First-principles data

[HSE06] Sb4Te3 [R-3m]: calculated electronic band gap = 0.00 eV
[HSE06] orthorhombic CsTbCdTe3 [Cmcm] (remark: 4f levels left out): calculated electronic band gap = 2.25 eV
[r²SCAN] LaNbReO6 [C2/m]: calculated electronic band gap = 0.96 eV
[HSE06] orthorhombic KCN (potassium cyanide) [Cmc2_1]: calculated electronic band gap = 0.00 eV
[r²SCAN] cubic Cs2SiH6 [Fm-3m]: calculated electronic band gap = 2.84 eV
[r²SCAN] rhombohedral CoAlO3 [R-3]: calculated electronic band gap = 2.15 eV
[r²SCAN] cubic CsK2As [Fm-3m]: calculated electronic band gap = 1.50 eV
[r²SCAN+U] rhombohedral Cs2TlNiF6 [R-3m]: calculated electronic band gap = 0.98 eV